PdZr2Sb3 (P-4m2), +3% (001) biaxial strain; SCAN; average DOS within approximately ±0.2 eV of the Fermi level: 0.526 states/eV per atom; ΔE vs. the undeformed cell: 20.36 meV/atom; average in-plane normal stress (+ tensile, − compressive): 4.771 GPa
half-Heusler IrTiAs; RPA@r²SCAN; ΔE_f: -0.85 eV atom⁻¹
Al4PtRh3 (Pmmm); PET-OMat-S (machine-learned potential); ΔE_f: -1.04 eV atom⁻¹
SnC6Si (P3m1); PET-OMat-S (machine-learned potential) (remark: without LO-TO splitting); highest Γ-point phonon frequency: 1155 cm-1